DFT results

RPBE//rev-vdW-DF2 run on *CH3CH2CH2CH3 → *CH3CH2CH2CH2 + *H on the Al/Ir-terminated IrAl(110) facet (remark: the reactant is unbound in this method, so this means little) finished: barrier height from the adsorbed reactant to the transition state = 0.85 eV
transition-state theory on ωB97M-V//r²SCAN+rVV10 run on H-covered Si(111), reaction PH3(g) + H* → PH2* + H2(g) (exchange with a surface group; the two bonds swap partners) at a surface Si atom, 1.15 nm² cell (remark: not checked against measurements) finished: base-10 logarithm of the per-site rate (s⁻¹, per free site) of barrier crossing from the gas at 1 Torr and 400 °C = -14.3, base-10 logarithm of the per-site rate (s⁻¹, per free site) of barrier crossing from the gas at 1 Torr and 600 °C = -10.2, base-10 logarithm of the per-site rate (s⁻¹, per free site) of barrier crossing from the gas at 1 Torr and 800 °C = -7.6, base-10 logarithm of the per-site rate (s⁻¹, per free site) of barrier crossing from the gas at 1 Torr and 1000 °C = -5.8
ωB97M-V/SMD//B3LYP-D4 run on the aqueous cleavage of the W-O bond of WO2(OH)-OWO2OH (a cluster model of WO3) by H2O2 (keeping its O-O bond), 3 further explicit waters, etchant at 1 mol/L, a path on which the metal first binds the new group (remark: this method missed its lab check; a lower path may exist; the metal has fewer neighbors than in many solids, so may react far more easily than its film; the metal may hold too few waters; ωB97M-V's barriers on metals are below measured ones; forms with a further bridge, which can be much lower, were left out) finished: free energy of activation ΔG_act (25 °C, max. rise from reactants or any prior minimum) = 66.3 kJ mol⁻¹, base-10 logarithm of the per-bond Eyring rate in s⁻¹ at 25 °C and an etchant concentration of 1 mol L⁻¹ = 1.2
RPBE//rev-vdW-DF2 run on surface decomposition of CH3CCHCCH2* to CH3CCHCCH* + H* on the Si termination of NiSi2(111) finished: barrier height from the adsorbed reactant to the transition state = 1.39 eV
HSE06 on r²SCAN geometries run on reduced-density amorphous InGaZnO4 (ρ = 5.24 g cm⁻³), Zn atom (bonded to 4 O at 1.87 to 2.23 Å), defect-free quenched configuration #7 (remark: such values missed their lab check; a learned potential made the glass) finished: nuclear quadrupole coupling constant C_Q of ⁶⁷Zn = -33.3 MHz
r2SCAN run on CaF2 [Fm-3m], O on F's site next to interstitial H, charge 0, C3v symmetry, local vibrational mode: the 2nd highest of 2, a bend or wag of H across its bond to O, 2-fold degenerate finished: harmonic frequency = 803 cm^-1, harmonic frequency from the reduced set of displacements used to compare functionals = 805 cm^-1, harmonic LVM frequency ω after D-for-H substitution at the defect = 583 cm^-1
scalar-relativistic LDA run on isolated neutral Be–Ir diatomic system, lowest-lying state found, measured from the free-atom dissociation limit (remark: not checked against measurements; lacks spin-orbit coupling, which matters here) finished: pair potential V(r) at r = 0.7 Å = 156.5 eV, pair potential V(r) at r = 0.8 Å = 91.66 eV, pair potential V(r) at r = 0.9 Å = 53.85 eV, pair potential V(r) at r = 1 Å = 31.53 eV, pair potential V(r) at r = 1.1 Å = 18.20 eV, pair potential V(r) at r = 1.2 Å = 10.21 eV
scalar-relativistic Hartree-Fock run on isolated neutral N–Bi diatomic system, lowest-lying state found, measured from the free-atom dissociation limit (remark: not checked against measurements; lacks spin-orbit coupling, which matters here) finished: pair potential V(r) at r = 0.8 Å = 198.4 eV, pair potential V(r) at r = 0.9 Å = 126.2 eV, pair potential V(r) at r = 1 Å = 82.21 eV, pair potential V(r) at r = 1.1 Å = 53.35 eV, pair potential V(r) at r = 1.2 Å = 33.61 eV, pair potential V(r) at r = 1.3 Å = 20.70 eV
LAK on r²SCAN geometries run on amorphous indium gallium zinc oxide with an atomic ratio of In:Ga:Zn = 10:1:1, O atom (bonded to 3 In and 1 Ga; 2.47 Å from the defect) at interstitial H (charge +1; as a hydroxyl; nearest metals In at 2.5 Å, In at 2.6 Å, In at 2.7 Å, In at 2.9 Å and In at 3.1 Å) (remark: such values missed their lab check; a learned potential made the glass; includes a lasting rearrangement of the glass) finished: electric quadrupole coupling constant C_Q of the O-17 nucleus = 2.54 MHz
ωB97M-V/SMD//B3LYP-D4 with 12 explicit outer waters run on acid–base equilibrium [Ti(OH)(H2O)5]³⁺ ⇌ H⁺ + [TiO(H2O)5]²⁺ in aqueous medium (remark: this method missed its lab check; the method's mean absolute error on like measurements is 1.6 log units) finished: acidity constant pK_a at 25 °C = -2.4, ΔG° of reaction at 25 °C = -13.7 kJ mol⁻¹
r2SCAN run on amorphous indium gallium zinc oxide with an atomic ratio of In:Ga:Zn = 1:1:2, O atom (neighbours Zn at 1.88 Å (which has 4 O), Zn at 1.94 Å (4 O), Zn at 2.00 Å (4 O); 1.52 Å from the defect) at an O vacancy holding one H (charge -1; as H on metal; the missing O was bonded to 1 Ga and 2 Zn; nearest metals Zn at 1.6 Å, Zn at 1.9 Å, Ga at 2.0 Å, Zn at 2.9 Å and Ga at 3.3 Å) (remark: such values missed their lab check; a learned potential made the glass; it may ionize in a larger cell; metals trap two of the electrons, and in HSE06 such forms are almost never as stable as charge +1) finished: electric quadrupole coupling constant C_Q of the O-17 nucleus = 5.19 MHz, quadrupole asymmetry parameter η = 0.41
ωB97X-D3(BJ) run on gaseous CHCl2I⁺, doublet, cation of: dichloroiodomethane finished: zero-point energy = 0.519 eV, min. harmonic vib. freq. = 165 cm^-1, harmonic wavenumber of the highest-frequency mode = 3203 cm^-1
r²SCAN+rVV10//rev-vdW-DF2 run on decomposition of surface-bound C2H2 to 2 surface-bound CH fragments on the Mo(110) facet (remark: not checked against measurements) finished: reaction energy with each species adsorbed separately = -0.13 eV
r²SCAN+rVV10//rev-vdW-DF2 run on reaction AlH(CH3)2* → Al(CH3)2* + H* on Al-terminated θ-CuAl2(001) precovered with 2.2 acac per nm², 1.83 nm² cell, acac: acetylacetonate (remark: this method puts whole depositions too far uphill; the surface itself rearranges; the layer rearranges into a lower form than its reference; the layer has a lower arrangement that the search missed) finished: reaction energy with each species adsorbed separately = -0.01 eV
r²SCAN+rVV10 run on Pca2_1 HfO2:Mo with 12.5% Mo and 6.25% charge-compensating vacancies, both on the cation sublattice, stress-free, one Hf26Mo4O64 SQS, monodomain, 1 = long axis, 3 = polarization direction with fluorite as the nonpolar reference (remark: not checked against measurements) finished: C44 = 72 GPa, C55 = 52 GPa, C66 = 98 GPa
ωB97X-D3(BJ) run on gaseous Zr(NCO)(OMe)3⁻, doublet, anion of: (isocyanato)trimethoxozirconium finished: interatomic distance d(Zr-N) = 2.218 Å, shortest centre–ligand Zr–O bond distance = 1.982 Å, largest Zr–O separation between centre and ligand = 2.005 Å, smallest ∠(N–Zr–O) = 87 degrees, maximum N-Zr-O angle = 153 degrees, smallest angle between two Zr–O bonds at the same Zr atom = 100 degrees
ωB97M-V//ωB97X-D3(BJ) run on gas-phase dissociative ionization e⁻ + SnEt2Cl2 → SnEt2Cl⁺ + Cl + 2 e⁻ (remark: not checked against measurements) finished: 0 K thermochemical threshold energy = 10.84 eV
scalar-relativistic LDA run on isolated neutral C–Na diatomic system, lowest-lying state found, measured from the free-atom dissociation limit (remark: not checked against measurements) finished: pair potential V(r) at r = 0.07 Å = 8662.3 eV, pair potential V(r) at r = 0.1 Å = 5167.0 eV, pair potential V(r) at r = 0.125 Å = 3627.9 eV, pair potential V(r) at r = 0.15 Å = 2666.2 eV, pair potential V(r) at r = 0.2 Å = 1594.9 eV, pair potential V(r) at r = 0.25 Å = 1057.7 eV
PBEsol on HSE06 geometries run on h-BN [P63/mmc, no. 194], vacant nitrogen site, at the measured lattice, charge 0, spin 1/2, about Cs symmetry, nucleus: B with 2 N at 1.44 Å, with the most spin finished: isotropic hyperfine parameter a for ¹¹B = 202 MHz, dipolar hyperfine coupling T of ¹¹B (A∥ = a_iso + 2T) = 16.4 MHz, CQ(¹¹B) = 2.85 MHz, Voronoi spin population of the atom = 0.302 electrons
RPBE on rescaled r²SCAN geometries run on Ru [P63/mmc, no. 194], cleavage fracture on a (0001) plane decorated with Al_Ru substitutional defects, 1 Al per 4 primitive in-plane unit cells (planar density 3.95 × 10¹⁴ cm⁻²), electrically neutral cell, fracture plane between layers initially 2.13 Å apart (remark: not checked against measurements; may be of another magnetic state) finished: change in rigid work of separation per Al atom relative to the pure crystal = -0.82 eV, critical stress σc for rigid cleavage, estimated at the r²SCAN peak-stress opening = 31.9 GPa, peak traction change Δσ_max/σ_max,0 relative to the pure crystal (estimated at the r²SCAN peak opening) = -8.7 %
r2SCAN run on B at the Σ9 (221)[1-10] symmetric tilt grain boundary in fcc Rh, one solute atom per 0.87 nm² (remark: only its sign was checked against measurements; the host has moments that may be an artifact) finished: Rice-Wang embrittlement energy per solute atom, signed negative for embrittlers and positive for cohesion enhancers, solute at its lowest-energy site on either fracture surface = 0.46 eV, Δ(2γ_int), solute at its most stable site on either fracture surface = 0.09 J m-2
ωB97X-D3(BJ) run on intermediate complex in the ligand exchange NbCl5 + AlI3 → NbCl4I + AlClI2 in the gas phase, singlet state, old and new bonds both present finished: entropy difference ΔS vs. free reactants (298 K, 1 bar) = -167.9 J/(mol K), net Hirshfeld charge on the first reactant moiety = 0.09 e
r2SCAN run on C [Fd-3m], Br on C's site (remark: the spin is unsure) finished: number of unpaired electrons in the +3 charge state = 0.0, number of unpaired electrons in the +2 charge state = 1, number of unpaired electrons in the +1 charge state = 0.0, number of unpaired electrons in the 0 charge state = 1, number of unpaired electrons in the -1 charge state = 2, on-site magnetic moment of Br in the +2 charge state, integrated over the PAW sphere = 0.14 μ_B
PBE0-D3(BJ)//ωB97X-D3(BJ) run on gas-phase ligand exchange Pt(CH3)2(cod) + Si2H6 → PtH(CH3)(cod) + CH3SiH2SiH3, cod: 1,5-cyclooctadiene (remark: not checked against measurements) finished: ΔrH(298 K) = -35.9 kJ mol⁻¹